Simulation summary

At the r2SCAN (VASP, on a learned potential's structure, cutoff ev: 450, mesh ang: 32, semicore: True) level, a 3-fold supercell of the molybdenum Σ3(112) grain boundary containing interstitial oxygen at position 2 shows a segregation energy per defect of -1.60 eV and a boundary energy of 0 J/m².
At the r2SCAN (our DFT code, on a learned potential's structure, mesh ang: 32) level, a Σ11(332) grain boundary in Mo with its roomy atom taken out shows a segregation energy per defect of -3.06 eV and a boundary energy of 1.956 J/m².
At the PET-MAD (a learned potential) level, the Mo Σ13(510) GB with substitutional C at the small-volume site shows a segregation energy per defect of -1.13 eV, a boundary energy of 0.97 J/m² and an excess volume of 0.407 Å.
According to r2SCAN (our DFT code, on a learned potential's structure, mesh ang: 32), a (10-11) grain boundary in ruthenium with oxygen occupying interstitial position 3 has a segregation energy per defect of -0.49 eV.
At the PET-MAD (a learned potential) level, the C-decorated Σ17(410) boundary in Cu (interstitial position 2) shows a segregation energy per defect of -0.84 eV and an excess volume of 0.426 Å.
At the r²SCAN level, the S-decorated Σ17(410) boundary in Cu (interstitial position 1) shows a segregation energy per defect of -0.748 eV, a boundary energy of 0.525 J/m², an excess volume of 0.868 Å and a specific resistance of 0.704 fΩ m².